Computed values

Task: estimate the rVV10 result for C6Cl4S6Os2 [C2/m] (at p = 2 GPa).
Answer: V/N 23.3 Å3/atom

Q: What does PET-OMat-S (machine-learned potential) give for Ni3Ag3Sn2 [P4mm] (-2.4% biaxial strain in the (001) plane) (remark: doubtful: it relaxed to a cell whose proportions differ from the given one's by over 8%)?
A: The V/N is 15.9 Å3/atom.

Task: estimate the HSE06 result for RbAlAsH [P63mc].
Answer: V/N 23.3 Å3/atom

Q: What does r2SCAN give for Ni4PdCoFe2 [P4/mmm]?
A: The V/N is 11.5 Å3/atom.

Task: estimate the PET-OMat-S (machine-learned potential) result for VFeCo4S8 [R3m].
Answer: V/N 14.8 Å3/atom

Q: What does PBEsol give for SnAgFrCl2F4 [C2] (ε_biax = -0.8% in the (001) plane)?
A: The V/N is 25.1 Å3/atom.

Q: What does r2SCAN+SOC give for ordered ZrVSi0.25Ge0.75 [Pm]?
A: The V/N is 16.7 Å3/atom.

Q: What does rev-vdW-DF2 give for GaSbSe [Cm]?
A: The V/N is 29.6 Å3/atom.